Simulation summary

crystal & case & method & remark & calculated forbidden energy gap of the dopant-free host [eV] \\
\hline
GaP (F-43m) at a substitutional C doping level of 3.9×10²⁰ cm⁻³ (P-site dopant fraction x = 1.56%) & periodic dopants in charge state q = 0, undoped lattice parameters from r2SCAN, w/o SOC & TASK on r²SCAN geometries & not checked against measurements & 2.368 \\
Si$_3$Ge (P-4m2) doped with thallium to 7.5×10²⁰ cm⁻³ (2.08% of the silicon sites) & ordered (non-random) alloy, ordered array of neutral dopants, site adjacent to 2 Si and 2 Ge atoms, undoped-host r2SCAN cell, site point group C2v, SOC off & HSE06 on r²SCAN geometries & not checked against measurements & 0.908 \\
thallium-doped Si$_3$Ge (P-4m2) with [Tl_Ge] = 1.5×10²¹ cm⁻³ (12.5% of that sublattice) & neutral dopants arranged periodically in an ordered alloy, fixed undoped r2SCAN cell, without spin-orbit interaction & r²SCAN & not checked against measurements & 0.553 \\
cubic ZnS:Cl (F-43m) with Cl_S on 3.12% of S sites, 8.0×10²⁰ cm⁻³ & periodic dopants in charge state q = 0, undoped lattice parameters from r2SCAN, w/o SOC & TASK on r²SCAN geometries & not checked against measurements & 3.821 \\